DFT results

| formula | space group | case | theory | remark | result |
|---|---|---|---|---|---|
| hydroxylated (101) face of α-cristobalite SiO₂ with 4.9 OH nm⁻² present as single silanols | - | band of the O-H stretch of weakly hydrogen-bonded OH bonded to Si (one mode per cell) at the reacting site after the step O-Mo(NMe2)3* → O-MoH(NMe2)2* + MeN=CH2 (earlier: Mo(NMe2)4 binds at O-H and loses NMe2 as HNMe2), supercell cross-section 1.6 nm² | r2SCAN+rVV10 | such values missed their lab check in r2SCAN+rVV10; the product may have lower forms | harmonic wavenumber 3269 cm-1; harmonic wavenumber with D in place of H 2385 cm-1 |
| S at the hcp Ru Σ13 (314̄0)[0001] symmetric tilt boundary | - | 1 solute atom per 0.83 nm² | DFT-PBEsol | only its sign in r2SCAN was checked against measurements | Rice-Wang change in the work of separation per solute atom (negative if embrittling) (solute at its most stable site on either fracture surface) -2.66 eV |
| surface reaction SiH₂I₂(ad) → SiH₂I(ad) + I(ad) on the Si termination of C54-TiSi₂(111) in the presence of 17.6 preadsorbed Ti atoms per nm² | - | cell cross-section 1.36 nm^2 | RPBE//rev-vdW-DF2 | no saddle, as the path falls straight to the products; a reactant or product has no intact minimum; further bonds break past the saddle | energy of the proposed path's top relative to the gas-phase reactant -0.46 eV |
| monoclinic HfO2 | P21/c | Ta on Hf's site next to interstitial H, charge +1, spin 1/2, about C1 symmetry, nucleus: Hf with 7 O at 2.04 to 2.24 Å, 3.41 Å from the atom with the most spin | PBEsol on HSE06 geometries | hardly checked against measurements for such a metal; this charge is never the stable one; the isotropic part lacks core polarization | isotropic ¹⁷⁷Hf hyperfine coupling a 9.80 MHz; axial ¹⁷⁷Hf hyperfine coupling b (A∥ = a + 2b) -0.24 MHz |
| Zn diffusion along the Σ17 (410)[001] symmetric tilt grain boundary in fcc Cu | - | - | RPBE | the same calculation in r2SCAN missed its lab check | migration barrier of the pair of substitutional Zn and a vacancy on Cu sites (along [001]) 0.59 eV; migration barrier of the pair of substitutional Zn and a vacancy on Cu sites (along [1-40]) 0.77 eV; migration barrier of the Zn interstitial or interstitialcy (along [001]) 0.29 eV |
| NbC | Fm-3m | Rh migration by the interstitial mechanism | DFT (r2SCAN) | not checked against measurements | migration barrier (in all three dimensions) 1.69 eV; solution energy at the highest saddle (against bulk Rh) 8.60 eV |
| zinc-blende ZnS | F4̄3m | Al_Zn–Na_Zn, charge 0, Cs symmetry, local vibrational mode: the 3rd highest of 5 found about its light atoms | DFT (r2SCAN) | the defect has a further local mode, which wasn't calculated | share of the mode's kinetic energy (on the defect's Al) 0.57; share of the mode's kinetic energy (on an S 2.29 Å from the defect's Al, the higher in share of 2 such) 0.18; share of the mode's kinetic energy (on an S 2.29 Å from the defect's Al, the lower in share of 2 such) 0.18; angle of the motion from a ⟨110⟩ direction (for the defect's Al) 0 degrees |
| amorphous phase of In-Ga-Zn-O with 3:2:1 cation stoichiometry | - | Zn atom (bonded to 4 O; 3.59 Å from the defect) at interstitial H (charge -1; as H on metal; nearest metals Ga at 1.6 Å, In at 2.3 Å, Zn at 2.7 Å, In at 2.8 Å and In at 3.3 Å) | DFT (r2SCAN) | not checked against measurements; a learned potential made the glass; usually not the lowest form at this charge; without the cell's charged background, about 0.2 eV higher per unit of positive charge; with the core hole its sign may differ | initial-state Zn 1s binding-energy shift (relative to its element's mean in the defect-free film) 0.14 eV; initial-state Zn 1s binding-energy shift (relative to the same atom without the defect) -0.06 eV |
| H-doped Σ3 (111)[11̄0] symmetric tilt grain boundary in bcc Ta | - | 1 solute atom per 0.76 nm² | DFT (r2SCAN) | not checked against measurements; the host has moments that may be an artifact | free-surface segregation energy from an interstitial site in bulk Ta (negative if bound) (solute at its most stable site on either fracture surface) -0.49 eV |
| hydrogen-terminated silicon (110) surface with a single hydrogen atom on every outermost silicon atom | - | ordered monolayer of the alkyne C8H6 (Si-H* + R-C≡CH → Si-CH=CHR*, R = phenyl), coverage 4.79 molecules nm⁻², 2 per surface cell | BEEF-vdW on rev-vdW-DF2 geometries | this kind of calculation missed its lab check; such changes were mostly too negative | change in work function on coating (the step in the vacuum level, with no band bending) -0.96 eV |
| F dopant at the O site of amorphous In-Ga-O with cation ratio In:Ga = 1:2 | - | at an O position whose bonds measured 1.94 and 1.97 Å to Ga and 2.19 Å to In before the defect was introduced | hybrid DFT (HSE06) | a learned potential made the glass; not checked against measurements; one site in one model | Fermi level, counted upwards from the conduction band minimum, at which the ion takes two electrons and parts into a neutral O vacancy and a distant ion (charge +1) 0.90 eV |
| diamond(111), with one H on each top C atom | - | ordered monolayer of the alkene C10H20 (C-H* + R-CH=CH2 → C-CH2CH2R*, R = octyl), 4.56 molecules per nm², 1 per cell | rev-vdW-DF2 | not checked against measurements | reaction energy per molecule (from the uncoated surface and the gas, negative if favourable) -0.97 eV; reaction energy per area (from the uncoated surface and the gas, negative if favourable) -4.4 eV/nm² |
| cubic GaAs | - | B_Ga–V_As, 0 charge state, S = 1/2, symmetry close to Cs | DD-PBE0 on HSE06 geometries | this charge is never the stable one | net spin on all the As atoms 0.16 electrons; net spin on all the B atoms 0.56 electrons; net spin on all the Ga atoms 0.28 electrons |
| a-InGaO (In:Ga = 3:1) | - | O atom (neighbours Ga at 1.89 Å (which has 4 O), Ga at 1.93 Å (4 O), In at 2.30 Å (6 O), In at 2.32 Å (5 O)), defect-free, melt-quenched sample 6, broadened by 1 eV, energy scale aligned to the experimental peak of ZnO | r2SCAN with half a core hole | such values missed their lab check; a learned potential made the glass | onset of the O K-edge absorption (where the cross-section reaches 0.25 Mb) 532.90 eV; centroid of the O K-edge absorption (over 528 to 548 eV) 538.68 eV; peak energy of the O K-edge absorption (the only peak) 537.5 eV |
| reaction Fe(OAc)₃(g) → Fe(OAc)₂(g) + OAc(g) | - | - | ωB97M-V//ωB97X-D3(BJ) | not checked against measurements | bond dissociation energy at 0 K 2.84 eV |
| amorphous hydrogenated silicon-rich nitride (SiN:H) with 13 atomic percent hydrogen (simulation cell Si₅₂N₅₆H₁₆) | - | reaction Si-N + HBr → Si-Br + H-N of one molecule with one Si-N bond, at one 1.82 Å bond picked as typical, with the attacked Si bonded to 3 N and 1 Si, and the leaving N to 3 Si at angles of 104° and 113° to the bond | rev-vdW-DF2 on r2SCAN+rVV10 geometries | the same calculation in r2SCAN+rVV10 missed its lab check on reaction energies; the glass is a bond-switching model; the molecule falls apart with no barrier; the attacked bond doesn't fully break | reaction energy (from the free gas and the empty glass, negative if favourable) 0.02 eV |
| SiH₃CH₃* → SiH₂CH₃* + H* on Br-precovered, Si-terminated TaSi₂(101̄2) (7.9 Br/nm²) | - | cell cross-section 1.53 nm^2 | rev-vdW-DF2 | this method missed its lab check on clean surfaces' barriers; the surface itself rearranges; an adsorbed state may be short-lived; the layer has a lower arrangement that the search missed; the layer rearranges into a higher form than its reference, and a lower one may exist; may include a further rebuilding of the surface; only an estimate, as no saddle converged | activation barrier from the adsorbed reactant 1.26 eV |
| the reaction MoF6* + Si* → MoF5* + SiF* on Mo(321) precovered with 5.4 Si per nm² | - | 1.11 nm² cell | optB88-vdW//rev-vdW-DF2 | the same calculation in rev-vdW-DF2 missed its lab check on clean surfaces' barriers; the barrier may be too low, as DFT didn't follow the whole path; DFT didn't follow the whole path | activation barrier from the separately adsorbed reactants 0.53 eV |
| Co(tmeda)Cl₂* + SiI₃* → Co(tmeda)Cl* + SiClI₃* over Co/Si-terminated CoSi₂(110) | - | tmeda: tetramethylethylenediamine | optB88-vdW//rev-vdW-DF2 | the same calculation in rev-vdW-DF2 missed its lab check; close to its periodic image, so may depend on the cell's size; only an estimate, as no saddle converged | activation barrier from the separately adsorbed reactants 0.67 eV |
| beta-Si₃N₄ | - | Pd_Si, charge 0, spin 1, about C1 symmetry, nucleus: N with 2 Si at 1.69 Å and 1 Pd at 1.95 Å, 1.95 Å from the atom with the most spin | PBEsol on HSE06 geometries | the ground state is unsure | isotropic ¹⁴N hyperfine coupling a 3.60 MHz; axial ¹⁴N hyperfine coupling b (A∥ = a + 2b) 4.24 MHz; net spin on the atom (in its Voronoi cell) 0.168 electrons |
| the aqueous cleavage of the Si-P bond of SiH2(OH)-PH2 (a cluster model of phosphorus-doped silicon) by NH2O⁻ | - | 3 further explicit waters, etchant at 1 mol/L, associative path | ωB97M-V/C-PCM//B3LYP-D4 | this method missed its lab check | Gibbs energy of the reactant complex relative to the separated reactants (25 °C) -28.9 kJ/mol; Gibbs energy of the first transition state relative to the separated reactants (Si-O forms, 25 °C) 9.1 kJ/mol; Gibbs energy of the first intermediate relative to the separated reactants (adduct, 25 °C) -13.5 kJ/mol; Gibbs energy of the second transition state relative to the separated reactants (Si-P breaks, 25 °C) -15.7 kJ/mol; Gibbs energy of the second intermediate relative to the separated reactants (with the bond broken and a new group on the center, 25 °C) -34.2 kJ/mol; Gibbs energy of the third transition state relative to the separated reactants (H transfer, 25 °C) -29.4 kJ/mol |
| MoP | P-6m2 | Mn migration by the vacancy mechanism, on P's site, paired with a vacancy of P, rich limits set by the pure elements or spontaneous vacancies, ignoring other compounds | RPBE on r2SCAN geometries | the same calculation in r2SCAN missed its lab check; an upper bound; diffusion in real samples may be far faster | activation energy of diffusion with equilibrium vacancies (Mo-rich) 3.23 eV; activation energy of diffusion with equilibrium vacancies (P-rich) 4.49 eV |
| amorphous-phase InGaZnO₄ | - | O atom (bonded to 1 In, 1 Ga and 1 Zn; to 1 In, 1 Ga and 2 Zn without the defect; 3.57 Å from the defect) at an O vacancy holding two H (charge 0; as one H on metal and a hydroxyl; the missing O was bonded to 3 In; nearest metals In at 2.0 Å, In at 2.2 Å, In at 2.3 Å, Zn at 3.0 Å and In at 3.2 Å) | DFT (r2SCAN) | such values missed their lab check; a learned potential made the glass; includes a lasting rearrangement of the glass | quadrupole coupling C_Q of ¹⁷O 5.57 MHz; field-gradient asymmetry η 0.72 |
| the reaction HCOOH* → CHOH* + O* on Rh(111) precovered with 1.3 acac per nm² | - | 1.57 nm² cell, acac: acetylacetonate | optB88-vdW//rev-vdW-DF2 | the same calculation in rev-vdW-DF2 missed its lab check on clean surfaces' barriers; the barrier may be too high, as the path starts above the reactants' lowest state; the clean surface's value is doubtful; the clean surface's cell may differ in width | energy of the transition state less that on the clean surface, both relative to the gas -0.11 eV |
| the aqueous cleavage of the Si-Si bond of SiH2(OH)-SiH3 (a cluster model of silicon) by OH⁻ with N(CH3)4⁺ | - | 3 further explicit waters, etchant at 1 mol/L, its parts already together, associative path | LC-ωPBE-D3(BJ)/SMD//B3LYP-D4 | this method missed its lab check | Gibbs energy of the reactant complex relative to the separated reactants (25 °C) -20.7 kJ/mol; Gibbs energy of the first transition state relative to the separated reactants (Si-O forms, 25 °C) 35.7 kJ/mol; Gibbs energy of the first intermediate relative to the separated reactants (adduct, 25 °C) 2.1 kJ/mol; Gibbs energy of the second transition state relative to the separated reactants (Si-Si breaks, 25 °C) 31.2 kJ/mol; Gibbs energy of the second intermediate relative to the separated reactants (with the bond broken and a new group on the center, 25 °C) 0.9 kJ/mol; Gibbs energy of the third transition state relative to the separated reactants (H transfer, 25 °C) -3.2 kJ/mol |
| beta-Ga2O3 | C2/m | Se on O's site, on the O site with 3 Ga neighbours at a mean 1.91 Å, net spin 1 μB at charge +1 and 0 μB at charge 0 | hybrid DFT (HSE06) | one charge is never the lowest (negative U) | transition level above valence band (+1/0) 1.44 eV; transition level below conduction band (+1/0) 2.77 eV |
| otherwise clean GaP(110) | - | reaction H* + H* → H2(g) (recombinative desorption) at two bonded surface atoms (Ga-H and P-H), slab area 1.25 nm² per cell | rev-vdW-DF2//r2SCAN+rVV10 | r2SCAN+rVV10 missed its lab check on barriers; a higher saddle may lie on the way | activation barrier 1.62 eV |
| normal spinel MgAl₂O₄ | - | Ti_Mg | hybrid DFT (HSE06) | less sure for a partly filled d or f shell; the host's gap may be too narrow; this method missed its lab check | transition level above valence band (+2/+1) 3.59 eV; transition level below conduction band (+2/+1) 3.59 eV; transition level above valence band (+1/0) 5.29 eV; transition level below conduction band (+1/0) 1.89 eV |
| gas-phase proton-transfer reaction Hf(NH₂)₂I₂ + NH₃ → Hf(NH₂)₃I + HI | - | - | collision-limit rate theory on r2SCAN-D4//ωB97X-D3(BJ) | the same calculation in ωB97M-V missed its lab check on rates; no saddle was found, and the real rate may be far lower; a second search found a slower path, over a saddle | log10 of an upper bound on the rate constant in cm³ molecule⁻¹ s⁻¹ (100 °C, high-pressure limit) -20.7; log10 of an upper bound on the rate constant in cm³ molecule⁻¹ s⁻¹ (200 °C, high-pressure limit) -18.2; log10 of an upper bound on the rate constant in cm³ molecule⁻¹ s⁻¹ (300 °C, high-pressure limit) -16.6; log10 of an upper bound on the rate constant in cm³ molecule⁻¹ s⁻¹ (400 °C, high-pressure limit) -15.4 |
| (B, Y)-codoped AlN in the rocksalt structure (8.33% and 8.33% of cation sites, respectively) | - | zero external stress, random alloy modelled by one Al₄₀B₄Y₄N₄₈ SQS | r2SCAN+rVV10 | - | effective coordination number of Al 5.5; mean bond length of Al 2.025 Å; effective coordination number of Y 5.8; mean bond length of Y 2.250 Å; effective coordination number of B 3.0; mean bond length of B 1.489 Å |
| clean GaN(101̄0) | - | ordered monolayer of the phosphonic acid C11H25O3P (R-PO(OH)2 → RPO3H* + H*, R = undecyl, H* on a surface anion), coverage 2.43 molecules nm⁻², 2 per surface cell | BEEF-vdW on rev-vdW-DF2 geometries | not checked against measurements; protons moved, so the layer isn't quite the equation's product | reaction energy per molecule (from the uncoated surface and the gas, negative if favourable) -5.40 eV |
| cubic Y₂O₃ | Ia3̄ | Ca_Y–F_O, lowest formation energy configuration for each q | DD-r2SCAN | not checked against measurements | transition level above valence band (0/-1) 6.14 eV; pressure coefficient of the transition level's height above the valence band (0/-1) 17 meV/GPa; pressure coefficient of the transition level's depth below the conduction band (0/-1) 13 meV/GPa |